First-principles data

Formula, Space group, Functional, Result
trigonal Na2Ga2Se3Te, "P3m1, no. 156", r²SCAN+D3(BJ), density 4.059 g/cm^3; average nearest-neighbor distance ⟨d_NN⟩ 2.656 angstrom; a 3.882 angstrom; unit-cell edge length c 34.47 angstrom; avg. NN distance at the Na site (4 neighbors) 2.926 angstrom
tetragonal aluminum gallium arsenide AlGa2As3, "I-4m2, no. 119", PBEsol, density 4.750 g/cm^3; average nearest-neighbor distance ⟨d_NN⟩ 2.455 angstrom; a 4.013 angstrom; unit-cell edge length c 16.99 angstrom; avg. NN distance at the As site (4 neighbors) 2.455 angstrom